Simulation summary

* unsupported 4-cation-layer (010) slab cleaved from ferroelectric o-Hf0.5Zr0.5O2 (Pca21), clean slab, c as the polar axis, Hf layers alternating with Zr layers: r2SCAN+rVV10 (remark: not checked against measurements) average bond length of 2-fold coordinated surface O 1.98 angstrom, average Bader charge of 2-fold coordinated surface O -1.23 e, average bond length of 4-fold coordinated surface O 2.22 angstrom, average Bader charge of 4-fold coordinated surface O -1.37 e
* InGaZnO4 quenched into the amorphous state at 270 K ps⁻¹, In atom (bonded to 6 O; 2.03 Å from the defect) at an O vacancy (charge +2; the missing O was bonded to 3 In and 1 Ga; nearest metals In at 2.0 Å, In at 2.2 Å, Ga at 2.8 Å, In at 2.8 Å and In at 3.5 Å): LAK on r2SCAN geometries (remark: such values missed their lab check, which had only other elements; a learned potential made the glass; the structure isn't a minimum in HSE06; includes a lasting rearrangement of the glass) ¹¹⁵In quadrupole coupling C_Q (eQV_zz/h) -136 MHz
* amorphous In-Ga-Zn-O (In:Ga:Zn = 4:2:3), In atom (bonded to 5 O; 3.09 Å from the defect) at interstitial H (charge -1; as a hydroxyl; nearest metals Ga at 2.2 Å, Zn at 2.2 Å, Ga at 2.5 Å, Zn at 2.6 Å and In at 3.1 Å): r²SCAN (remark: such values missed their lab check, which had only other elements; a learned potential made the glass; metals trap two of the electrons, and in HSE06 such forms are almost never as stable as charge +1; includes a lasting rearrangement of the glass) ¹¹⁵In quadrupole coupling C_Q (eQV_zz/h) 226 MHz, electric-field-gradient (EFG) asymmetry η 0.22
* Ti5Si3 (space group P6_3/mcm, hexagonal), tantalum impurity atoms dissolved, chemical potentials bounded by the elemental phases or spontaneous vacancy formation, competing compounds not considered: RPBE on r2SCAN geometries (remark: not checked against measurements) Ti-rich equilibrium activation enthalpy of interstitial diffusion, with its most stable site as the zero of energy 3.74 eV, Si-rich equilibrium activation enthalpy of interstitial diffusion, with its most stable site as the zero of energy 4.94 eV
* Ni(CO)4(ads) on (Al,Ni)-terminated NiAl(110) (Ni precoverage = 22.4 atoms/nm²), periodic surface cell of 0.94 square nanometres: rev-vdW-DF2 (remark: this method missed its lab check on clean surfaces; the surface itself rearranges; an adsorbed state may be short-lived; it may split as it lands) energy of adsorption (negative = exothermic) -2.75 eV
* bulk LaF3 (space group P-3c1), etch reaction LaF3(s) + 2 C2H6(g) → LaF(C2H5)2(g) + 2 HF(g): rev-vdW-DF2//r2SCAN+rVV10 (remark: only r2SCAN+rVV10 has a lab check's verdict) overall reaction energy, normalized per atom removed 9.44 eV
* sapphire (Al2O3), O_i defect, charge -1, spin 1/2, about C2 symmetry, nucleus: Al with 6 O at 1.86 to 1.99 Å, 2.78 Å from the atom with the most spin, mean of 2 alike: PBEsol on HSE06 geometries (remark: this charge is never the stable one; the sign means little, as η is near 1) ²⁷Al quadrupolar coupling constant -1.19 MHz
* wurtzite ZnO with 50% Mg on the cation sublattice, the Mg atoms filling neighboring basal planes in turn, stress-free Zn24Mg24O48 supercell, lowest-barrier unconstrained polarization reversal pathway found in 48 f.u.: r2SCAN+rVV10 cell volume per cation at the saddle point 22.71 Å³, c/a ratio in the transition-state geometry 1.366, calculated bandgap (at the transition state) 2.32 eV
* arsenic–lanthanum neutral-atom pair in isolation, projectile: La, target: As at rest, energy: lab frame, scattering: classical, potential: repulsive part, state: lowest found: scalar-relativistic r2SCAN (remark: not checked against measurements) Sn(E = 285 eV) 676 eV Å², Sn(E = 856 eV) 1250 eV Å², Sn(E = 2854 eV) 2280 eV Å², Sn(E = 8562 eV) 3590 eV Å²
* amorphous In-Ga-Zn oxide (In:Ga:Zn = 2:2:1), In atom (bonded to 5 O at 2.04 to 2.28 Å), defect-free, quenched sample 4: r²SCAN (remark: such values missed their lab check, which had only other elements; a learned potential made the glass) ¹¹⁵In quadrupole coupling C_Q (eQV_zz/h) -218 MHz, electric-field-gradient (EFG) asymmetry η 0.81
* gas-phase ligand exchange TiCpCl3 + Si2H6 → TiHCpCl2 + SiH3SiH2Cl: ωB97M-V//ωB97X-D3(BJ) Eckart-barrier tunneling enhancement factor at the highest saddle point at 100 °C 1, Eckart-barrier tunneling enhancement factor at the highest saddle point at 200 °C 1, Eckart-barrier tunneling enhancement factor at the highest saddle point at 300 °C 1, Eckart-barrier tunneling enhancement factor at the highest saddle point at 400 °C 1
* non-crystalline silicon oxycarbide containing 9 atom % C but no H (simulation cell Si42C10O64), one H2O molecule, most stable location in one simulation box, center-to-nearest-atom distance in undisturbed glass: 2.61 Å, shortest contact: H···O 2.09 Å: r2SCAN on r2SCAN+rVV10 geometries (remark: not checked against measurements; the glass is a bond-switching model; for the intact gas, which may also react with the glass) solution energy E_sol (gas-phase reference, negative = bound) -0.40 eV
* the reaction SiCl3CH3* → CH3* + SiCl3* on Ru/Si-terminated CsCl-type RuSi(110): harmonic transition-state theory on RPBE//rev-vdW-DF2 (remark: DFT didn't follow the whole path; an earlier saddle may be higher; further bonds break past the saddle) log10 kb (s⁻¹ per site, unit coverages) at 300 °C -1.1, common logarithm of the reaction probability per molecule striking the surface from the gas at 300 °C -20.5
* gaseous Hf(NMe2)3(NEtMe), name: tris(dimethylamido)(ethylmethylamido)hafnium: PBE0-D3(BJ)//ωB97X-D3(BJ) (remark: not checked against measurements) vertical IP 7.06 eV, adiabatic ionisation energy 6.71 eV
* SiF3–CH3 + F⁻(aq) (Si–C cleavage, low-k OSG cluster model), extra explicit waters: 4, etchant: 1 M, mechanism: associative: ωB97M-V/C-PCM//B3LYP-D4 (remark: this method missed its lab check; no saddle was found, so a constrained structure stands in for it; in ωB97M-V/SMD it lies below a neighboring minimum, so is no barrier from that side) activation free energy from the separated reactants to the first transition state (Si–F bond formation) at 25 °C 36.0 kJ mol⁻¹
* one Mo interstitial in phosphorus-doped silica glass with one P per eight Si, lowest-energy site per supercell, averaged over supercells: r2SCAN+rVV10 on r2SCAN geometries (remark: not checked against measurements; the glass is a bond-switching model) trap level Et − Ev (+3/+2) 0.66 eV, trap level Et − Ev (+2/+1) 2.19 eV, trap level Et − Ev (+1/0) 2.35 eV
* COOH* → CO* + OH* on Ni-terminated δ-Ni2Si(100) (lattice parameters b < a < c): harmonic transition-state theory on RPBE//rev-vdW-DF2 log10 of the forward rate constant in s⁻¹ at 200 °C 11.9, log10 of the forward rate constant in s⁻¹ at 300 °C 12.3, log10 of the forward rate constant in s⁻¹ at 400 °C 12.6, log10 kb (s⁻¹ per site, unit coverages) at 300 °C 2.0
* one W atom on free-standing monolayer 1H-MoTe2 with O in place of one Te of the upper face: rev-vdW-DF2 on r2SCAN+rVV10 geometries (remark: the same calculation in r2SCAN+rVV10 missed its lab check) E_bind at the most favourable binding site, free-atom reference, positive when bound 6.09 eV, energy at the global minimum site vs. adatom on the pristine sheet -4.34 eV
* aluminum–gold neutral-atom pair in isolation, pair potential normalized to the Coulomb repulsion of the bare nuclei, lowest electronic state obtained: scalar-relativistic r2SCAN (remark: not checked against measurements) screening function χ at an internuclear separation of 0.25 Å 0.163, screening function χ at an internuclear separation of 0.3 Å 0.125, screening function χ at an internuclear separation of 0.35 Å 0.0984, screening function χ at an internuclear separation of 0.4 Å 0.0785, screening function χ at an internuclear separation of 0.45 Å 0.0630, screening function χ at an internuclear separation of 0.5 Å 0.0507
* cubic SrTiO3 (space group Pm-3m), Na on Sr's site: HSE06 shortest Na–O bond length, q = +1 2.27 angstrom, Na off-site displacement, q = +1 0.26 angstrom, shortest Na–O bond length, q = -1 2.66 angstrom, Na off-site displacement, q = -1 0.03 angstrom
* HfN (space group Fm-3m, cubic), W_i migration: r²SCAN Bader charge on W at the saddle point 0.06 e, magnetic moment of W at the transition state 0.0 Bohr magnetons, transition-state relaxation volume 29.4 Å³, d_min(W-N) at the TS 2.07 angstrom, d_min(W-Hf) at the TS 2.31 angstrom
* oxygen–tin neutral-atom pair in isolation, lowest potential curve found, separated-atom asymptote set to zero: scalar-relativistic Hartree-Fock (remark: not checked against measurements) two-body interaction energy at 1.1 Å separation 42.13 eV, two-body interaction energy at 1.2 Å separation 24.11 eV, two-body interaction energy at 1.3 Å separation 12.64 eV, two-body interaction energy at 1.4 Å separation 5.634 eV, two-body interaction energy at 1.5 Å separation 1.570 eV, two-body interaction energy at 1.6 Å separation -0.596 eV
* loss of O⁻ from gaseous WOCl3⁻ to give WCl3: ωB97M-V//ωB97X-D3(BJ) (remark: not checked against measurements) D(0 K) 7.92 eV
* gas-phase reaction Ga(CH2SiMe3)Cl2 → GaCl2 + CH2SiMe3: ωB97M-V//PBE0-D3(BJ) (remark: not checked against measurements) BDE at 298 K 322.3 kJ mol⁻¹, G(products) − G(reactants) at 298 K and 1 bar 267 kJ mol⁻¹, G(products) − G(reactants) at 500 K and 1 bar 226 kJ mol⁻¹, G(products) − G(reactants) at 700 K and 1 bar 187 kJ mol⁻¹
* Ta at the Σ5 (210)[001] symmetric tilt boundary in body-centred cubic Mo, substitutional at Mo site, 1.13 solute atoms/nm²: LAK + Landauer transport (remark: the same calculation in r2SCAN missed its lab check on pure metals' clean boundaries; may not be converged) change in specific resistance relative to the clean grain boundary -0.007 fΩ m², specific resistance (resistance × area) 0.984 fΩ m², average reflection probability R 53.5 %, area-normalized Landauer conductance 0.5430 ×10¹⁵ S/m²
* β-Si3N4, Rh_i defect, total spin moment of 1 μB in the +2 charge state and 2 μB in the +1 charge state: HSE06 (remark: such values missed their lab check) emission FWHM at 0 K for electron capture in charge state +2 0.62 eV
* gas-phase dissociation TiCpMe2⁺ → TiMe2⁺ + Cp: ωB97M-V//ωB97X-D3(BJ) (remark: not checked against measurements; unsure, as CCSD(T) disagrees) D(0 K) 3.99 eV
* a-InZnO (In:Zn = 1:2), In atom (neighbours O at 2.11, 2.15, 2.16 and 2.17 Å; nearest metal Zn at 3.00 Å; 1.97 Å from the defect) with the most spin in its sphere at an O vacancy (charge +1; the missing O was bonded to 2 In and 2 Zn; nearest metals In at 2.0 Å, Zn at 2.3 Å, Zn at 2.5 Å, In at 2.7 Å and Zn at 3.2 Å): r²SCAN (remark: not checked against measurements; a learned potential made the glass; it may ionize in a larger cell; this method's Ga and In couplings were 30 to 70% too small in two measured radicals; the isotropic part lacks core polarization; this form is never the stable one in HSE06) ¹¹⁵In Fermi contact hyperfine coupling 1911 MHz, smallest-magnitude principal value of the ¹¹⁵In hyperfine tensor 1843 MHz, ¹¹⁵In hyperfine coupling tensor principal component (intermediate in magnitude) 1847 MHz, ¹¹⁵In HFCC (largest-magnitude principal component) 2042 MHz
* Hf0.5Zr0.5O2:(Ta,N) in the polar Pca2₁ phase, 3.12% cation-site Ta and 1.56% anion-site N, zero pressure, one Zr16Hf15TaO63N SQS: PBEsol (remark: not checked against measurements) a lattice parameter 5.241 angstrom, unit-cell dimension along the b axis 5.030 angstrom, c-axis length 5.055 angstrom
* one Nb atom on free-standing graphene with a four-atom vacancy (one C plus its three nearest neighbours removed) whose 6 rim atoms each carry one H: HSE06+rVV10 on r2SCAN+rVV10 geometries (remark: the same calculation in r2SCAN+rVV10 missed its lab check; a lower state that displaces an atom of the sheet isn't counted) E_bind at the most favourable binding site, free-atom reference, positive when bound 3.08 eV, energy at the global minimum site vs. adatom on the pristine sheet -1.88 eV
* gas-phase reaction [BEt3]2 → 2 BEt3: ωB97M(2)//PBE0-D3(BJ) (remark: not checked against measurements; the dimer is a loose pair) ΔH_diss at 298 K 16.6 kJ mol⁻¹
* WO3(001) (monoclinic, clean surface), ordered monolayer of the phosphonic acid C6H7O3P (R-PO(OH)2 → RPO3H* + H*, R = phenyl, H* on a surface anion), coverage 1.84 molecules nm⁻², 1 per surface cell: r2SCAN+rVV10 on rev-vdW-DF2 geometries (remark: this kind of calculation missed its lab check; such changes were mostly too negative; protons moved, so the layer isn't quite the equation's product) work function shift ΔΦ on coating (vacuum-level step, excluding band bending) -1.25 eV